Simulation summary

Crystal, Space group, Method, Result
Zn4SeTe3, Pm, HSE06@PBE, calculated band gap 1.72 eV
Mg3Cd5O8, Pm, SevenNet-0 (machine-learned potential), bulk modulus 98 GPa